Computed values

formula & space group & case & theory & remark & result \\
\hline
MoC & P-6m2 & Ag incorporated on the C sublattice (Ag_C), chemical potentials bounded by the elemental phases or spontaneous vacancy formation, competing compounds not considered & optB86b-vdW on r²SCAN geometries & not checked against measurements & solution energy (Mo-rich, Ag from bulk Ag) 8.23 eV; solution energy (C-rich, Ag from bulk Ag) 8.68 eV \\
TiSi & Pnma & interstitial Cu (Cu_i) & PBEsol on r²SCAN geometries & not checked against measurements & solution energy (against bulk Cu) 2.53 eV \\
ZrC & Fm-3m & Sb incorporated on the C sublattice (Sb_C) & DFT (r2SCAN) & not checked against measurements & solution energy (against bulk Sb and diamond) 5.17 eV \\
NiAl & Pm-3m & K on Al's site, rich limits set by the pure elements or spontaneous vacancies, ignoring other compounds & RPBE on r²SCAN geometries & not checked against measurements & solution energy (Ni-rich, K from bulk K) 4.78 eV; solution energy (Al-rich, K from bulk K) 5.82 eV \\
Ti5Si3 & P63/mcm & Hf incorporated on the Ti sublattice (Hf_Ti), most stable of the symmetry-inequivalent sites, chemical-potential limits from the pure elements or the onset of spontaneous vacancies, other compounds neglected & DFT (r2SCAN) & not checked against measurements & solution energy (Ti-rich, Hf from bulk Hf) -0.08 eV; solution energy (Si-rich, Hf from bulk Hf) -1.39 eV \\
TiB2 & P6/mmm & Re on Ti's site, rich limits set by the pure elements or spontaneous vacancies, ignoring other compounds & optB86b-vdW on r²SCAN geometries & not checked against measurements; may not be converged with the cell's size & solution energy (Ti-rich, Re from bulk Re) 3.17 eV; solution energy (B-rich, Re from bulk Re) -0.12 eV \\
Ni2Si & Pnma & Ag incorporated on the Ni sublattice (Ag_Ni), lowest-energy inequivalent site & PBEsol on r²SCAN geometries & not checked against measurements & solution energy (against bulk Ag and bulk Ni) 1.95 eV \\
TiAl3 & I4/mmm & Bi on Ti's site & DFT (r2SCAN) & not checked against measurements & solution energy (against bulk Bi and bulk Ti) 4.44 eV \\